Relaxed structures from a DFT study of the gas-phase oxidative addition RhH(PF3)3 + H2O → RhH2(OH)(PF3)3

They can include metastable forms and fragments. Learned potentials proposed many of the starting structures.

A free molecule (9 F, 3 H, 1 O, 3 P and 1 Rh atoms, singlet), relaxed in ωB97X-D3(BJ):
17
pbc="F F F"
Rh 0.301 -0.384 0.247
F -1.805 -0.785 -2.357
P -0.332 -0.479 -1.937
F 0.385 -1.574 -2.765
F -0.067 0.748 -2.848
F 0.762 2.745 -0.735
P 0.597 1.855 0.524
F 1.888 2.244 1.288
F -0.423 2.736 1.315
F -2.056 0.176 2.335
P -1.446 -0.892 1.383
F -1.354 -2.075 2.38
F -2.74 -1.315 0.63
H 0.5 -1.946 0.17
H 1.033 -0.575 1.631
O 2.028 0.052 -0.788
H 2.726 -0.532 -0.474
